Calculated properties

Formula & Space group & System & Functional & Remark & Result \\
\hline
an S vacancy with added H near the interface of amorphous Al2O3 on monolayer MoS2 & - & 1.5 Å into the monolayer MoS2 from interface 1 & HSE06+D3(BJ) & one site in one model; one charge is only metastable; this method missed its lab check & trap energy above the valence band of 1L MoS2, -1/-2 transition 2.43 eV \\
layered hexagonal (held flat) GaN with Zn on 8.33% of the cation sites and Ge on 8.33% of the cation sites & - & stress-free, one quasi-random Ga40Zn4Ge4N48 cell & r²SCAN+rVV10 & - & average volume per cation 22.19 Å^3; axial ratio 1.422 \\
Ir(111), with a quarter layer of O in fcc hollows (2×2) & - & Br atom (in Br2Si; bonded to Si, and to Ir of the surface) of reacted SiBr4 (split into Br2Si (on Ir and O) and 2 × Br (on Ir)), coverage 0.98 per nm² & PBEsol ΔSCF on r²SCAN+rVV10 geometries & its lab check passed, but had no case like this; other products may be lower & Br 3d5/2 BE (vs. EF, one-point calibration to experiment) 68.99 eV \\
Al0.25Ga0.75N/Si3N4 heterostructure formed on the polar surfaces of Al0.25Ga0.75N & - & N atom (bonded to 4 Si at 1.78 to 1.95 Å; 3.5 Å from the defect's centre; 3.5 Å into the amorphous Si3N4 from the interface at the metal face (0001) of Al0.25Ga0.75N) at an N vacancy (charge +3; 5.3 Å into the amorphous Si3N4 from the interface at the N face (000-1) of Al0.25Ga0.75N) in a stack & PBEsol ΔSCF on HSE06 geometries & atoms' shifts narrowly missed their lab check; one small model of the interface; includes a wider rearrangement of the stack; atoms move off their sites; includes this model's interface dipole & N 1s binding energy minus its average over interior sites of the Al0.25Ga0.75N without the defect 2.31 eV; N 1s binding energy shift due to initial-state effects, relative to the line averaged over the Al0.25Ga0.75N interior before the defect is introduced 1.91 eV; contribution of final-state effects to the nitrogen 1s XPS peak shift from the mean position inside the Al0.25Ga0.75N without the defect 0.40 eV \\
a-InGaZnO4 terminated by OH at an areal density of 6.9 nm⁻² & - & band of the rock of CH3 bonded to Sn (the lower in wavenumber of 2 such; 3 modes per cell) at the reacting site before the step O-SnMe3* + H2O → O-SnMe2(OH)* + CH4 (earlier: SnMe4 binds at O-H and loses Me as CH4), slab model with a cell area of 1.2 nm² & r²SCAN+rVV10 & such values missed their lab check in r2SCAN+rVV10; one small patch, and a learned potential made the glass & position of the band's lowest-lying mode in the harmonic approximation 697 1/cm; highest harmonic frequency in the band 737 1/cm \\
CdS & F-43m, no. 216 & (111)[1-10] shear loading, all other σij = 0 & r2SCAN meta-GGA & not checked against measurements & engineering shear strain γm corresponding to the stress maximum 35 % \\
polar orthorhombic (Pca21) HfO2 with Sc on 12.5% of the cation sites and compensating vacancies on 3.12% of the O sites & - & clamped to the polar phase's (111) plane at +2% biaxial strain, in its own lowest orientation, one quasi-random Hf28Sc4O62 cell & r²SCAN+rVV10 & - & effective coordination of Sc atoms 6.0; mean bond length around Sc 2.139 Å; effective coordination of Hf atoms 6.5; mean bond length around Hf 2.132 Å; effective coordination of O atoms 3.4; mean bond length around O 2.133 Å \\
O vacancy near the SiO2/polar-Al0.25Ga0.75N interfaces & - & 4.7 Å into amorphous SiO2 from interface 2 (N face, (000-1), of Al0.25Ga0.75N), site bonded to 2 Si & HSE06 hybrid DFT & one site in one model; its rebonding leaves an atom further out short of a bond; this method missed its lab check & U_eff (q = +1) -1.61 eV \\
zircon-type HfSiO4 & - & Si-Si pair (Si_{Hf}–Si_{Hf}), charge +2, C1 symmetry, local vibrational mode: the 3rd highest of 4 found about its light atoms, in a phonon gap & r2SCAN meta-GGA & further local modes may be missing & fractional contribution to the kinetic energy of the mode from one oxygen atom located 1.72 Å from the defect silicon 0.03; normalised kinetic energy distribution (KED) weight of the Si atom contributing less to the mode out of 2 nearby 0.03; fractional contribution to the kinetic energy of the mode from one oxygen atom located 1.64 Å from the defect silicon 0.03 \\
P substituting for S in an isolated 2H-WS2 monolayer biaxially stretched by 2% & - & - & HSE06 hybrid DFT & such sites, shapes and spins missed their lab check & N_↑ − N_↓ (q = +1) 0.0 Bohr magnetons; nearest-neighbor P–W distance in charge state +1 2.40 Å; Bader net charge on phosphorus in charge state +1 -0.52 e; N_↑ − N_↓ (q = 0) 1 Bohr magnetons; nearest-neighbor P–W distance in charge state 0 2.40 Å; Bader net charge on phosphorus in charge state 0 -0.53 e \\
initially bare diamond(100), with symmetric dimers (2×1), after adsorbing 7.9 Cl per nm² & - & 1.01 nm² cell & r²SCAN+rVV10 & r2SCAN+rVV10's magnetism here may be an artefact; this method missed its lab check on level shifts & valence band maximum of the slab's upper half relative to vacuum -6.63 eV; LUMO level of the upper half of the slab relative to vacuum -4.05 eV \\
W-doped InGaZnO4 (R3m, 4% of In sites, 4.9×10²⁰ cm⁻³) & - & layered crystal, Ga and Zn never sharing a layer, neutral dopant supercell, cell not relaxed after doping (undoped r2SCAN lattice), 3m site, no spin-orbit & TASK on r²SCAN geometries & not checked against measurements; dopant states pin the Fermi level, so the carrier count is an estimate & energy change from undoped to doped crystal for the lowest majority-spin sublevel of the conduction band minimum -0.060 eV; spectral weight of the lowest-energy component of the split conduction band edge Ec for majority-spin electrons 72 %; energy shift upon doping of the second-lowest majority-spin level of the split conduction band minimum 0.172 eV; majority-spin spectral weight of the second-lowest level of the split bottom of the conduction band 28 % \\
Ni2Al3 & P-3m1 & O at a vacancy of Ni near Ni on Al's site, replacing one 2d Al atom & LAK + defect scattering theory & not checked against measurements; another form has nearly the same energy & direction-averaged residual resistivity per atomic percent in the dilute limit 40.5 μΩ cm per at.% \\
W on Si's site near the interface of pseudomorphic Si0.75Ge0.25 on Si(001) & - & d = 2.1 Å from interface 1 into Si0.75Ge0.25, NN: 4 Si & HSE06 hybrid DFT & one site in one model & net spin magnetic moment in charge state 0 2 Bohr magnetons; minimum bond length at the W atom (W–Si bond), charge state 0 2.440 Å; IAO charge on the tungsten atom (q = 0) 0.42 e; maximum Hirshfeld spin moment on a single atom (W), charge state 0 1.57 Bohr magnetons \\
reaction ZrCp2Cl2* + SiCl3* → ZrCp2Cl* + SiCl4* on Si-terminated ZrSi2(021) (axes c < a < b) & - & - & harmonic transition-state theory on RPBE//rev-vdW-DF2 & a lower minimum than the products' lies just after the saddle & log10 of the site-normalized backward rate constant in s⁻¹ at unit coverages, 300 °C 3.8 \\
gaseous SiH3(iPr-amd) & - & name: (N,N'-diisopropylacetamidinato)silane & binary-encounter-Bethe (BEB) theory on G0W0 levels//ωB97X-D3(BJ) & not checked against measurements & total electron-impact ionization cross section at 70 eV 31.7 Å²; total electron-impact ionization cross section at 100 eV 30.6 Å²; total electron-impact ionization cross section at 200 eV 24.0 Å²; total electron-impact ionization cross section at 500 eV 13.9 Å²; total electron-impact ionization cross section at 1000 eV 8.41 Å² \\